Computed values

With rVV10, we obtain for Pb2TiF8 (space group C2/m) a density of 5.708 g cm⁻³, an avg. NN distance rNN of 2.079 angstrom, a cell length a of 10.34 angstrom, a unit-cell edge length b of 7.622 angstrom, a cell parameter along the c axis of 4.798 angstrom and a lattice angle β of the conventional cell of 109.0 degrees.
Calculations on Ga2InCo2Mn (space group I4/mmm) with DFT-PBEsol yield a density of 9.044 g cm⁻³, an avg. NN distance rNN of 2.538 angstrom, a cell length a of 3.996 angstrom, a cell parameter along the c axis of 19.64 angstrom, a mean bond length at the Ga site for 8-fold coordination of 2.553 angstrom and a mean bond length at the In site for 8-fold coordination of 2.654 angstrom.
With r²SCAN+D3(BJ), we obtain for LaIBr2 (space group Cmc2_1) a density of 5.098 g cm⁻³, an avg. NN distance rNN of 3.077 angstrom, a cell length a of 4.294 angstrom, a unit-cell edge length b of 13.46 angstrom, a cell parameter along the c axis of 9.596 angstrom and a mean bond length at the I site for 2-fold coordination of 3.295 angstrom.
Calculations on AsSe (space group R-3m) with rVV10 yield a density of 5.579 g cm⁻³, an avg. NN distance rNN of 2.840 angstrom, a cell length a of 4.031 angstrom, a cell parameter along the c axis of 9.768 angstrom and a mean first-shell distance at the As site of 2.840 angstrom. When AsSe (monoclinic, P21/c) is measured, the density is 4.811 g/cm³.
With DFT-PBEsol, we obtain for NbRb3Se4 (space group I-43m) a density of 3.961 g cm⁻³, an avg. NN distance rNN of 2.766 angstrom, a cell length a of 8.231 angstrom and an average distance from the Rb site to its 4 nearest neighbors of 3.361 angstrom.
Calculations on Li2Ca2SbBi (space group P-6m2) with DFT-HSE06 yield a density of 4.624 g cm⁻³, an avg. NN distance rNN of 2.940 angstrom, a cell length a of 4.734 angstrom, a cell parameter along the c axis of 7.861 angstrom and an average distance from the Ca site to its 12 nearest neighbors of 3.366 angstrom.
With DFT-r2SCAN, we obtain for VWGe2Si2 (space group Cm) a density of 8.698 g cm⁻³, an avg. NN distance rNN of 2.584 angstrom, a cell length a of 8.591 angstrom, a unit-cell edge length b of 3.236 angstrom, a cell parameter along the c axis of 6.462 angstrom and a lattice angle β of the conventional cell of 112.0 degrees.
Calculations on Ta3C2As (space group P63/mmc) with DFT-r2SCAN yield a density of 13.62 g cm⁻³, an avg. NN distance rNN of 2.288 angstrom, a cell length a of 3.220 angstrom, a cell parameter along the c axis of 17.43 angstrom and a mean first-shell distance at the Ta site of 2.230 angstrom.
With DFT-r2SCAN, we obtain for Rb2NbSeBrCl4 (space group I4mm) a density of 3.435 g cm⁻³, an avg. NN distance rNN of 2.702 angstrom, a cell length a of 7.199 angstrom, a cell parameter along the c axis of 10.53 angstrom, an average Cl nearest-neighbor distance of 2.410 angstrom and an average Br nearest-neighbor distance of 2.825 angstrom.
Calculations on FeRuPt4 (space group Cmmm) with DFT-PBEsol yield a density of 18.24 g cm⁻³, an avg. NN distance rNN of 2.660 angstrom, a mean bond length at the Ru site for 12-fold coordination of 2.678 angstrom and a mean bond length at the Fe site for 12-fold coordination of 2.678 angstrom.
Calculations on Au2Pd2Sr2Si3Ge (space group C2) with DFT-r2SCAN yield a density of 8.004 g cm⁻³, an avg. NN distance rNN of 2.649 angstrom, a cell length a of 6.219 angstrom, a unit-cell edge length b of 10.03 angstrom, a cell parameter along the c axis of 6.245 angstrom and a lattice angle β of the conventional cell of 90.05 degrees.
Calculations on Be2CuInTe4 (space group I-42m) with DFT-r2SCAN yield a density of 5.562 g cm⁻³, an avg. NN distance rNN of 2.539 angstrom, a cell length a of 5.927 angstrom, a cell parameter along the c axis of 12.01 angstrom and an average distance from the In site to its 4 nearest neighbors of 2.782 angstrom.
Calculations on Zr3V3Au2 (space group R32) with DFT-r2SCAN (remark: doubtful: two programs disagree under PBEsol) yield a density of 9.685 g cm⁻³.
Calculations on GaAuZr (space group F-43m) (ε_[001] = +1.5%, uniaxial) with DFT-r2SCAN yield a density of 9.635 g cm⁻³, an avg. NN distance rNN of 2.716 angstrom, a shortest center-to-vertex distance in the Au coordination polyhedron of 2.716 angstrom, a longest Au–neighbour distance in the first coordination sphere of 2.716 angstrom and a mean transverse strain ε_trans of -0.544 %.
With DFT-r2SCAN, we obtain for Mg3ZnS3Se (space group R3m) a density of 2.864 g cm⁻³, an avg. NN distance rNN of 2.423 angstrom, a cell length a of 3.999 angstrom, a cell parameter along the c axis of 39.38 angstrom and an average distance from the Zn site to its 4 nearest neighbors of 2.395 angstrom.
Calculations on Y3O4I (space group P4/mmm) with DFT-r2SCAN yield a density of 5.267 g cm⁻³, an avg. NN distance rNN of 2.380 angstrom, a cell length a of 3.942 angstrom, a cell parameter along the c axis of 9.285 angstrom and a mean first-shell distance at the Y site of 2.282 angstrom.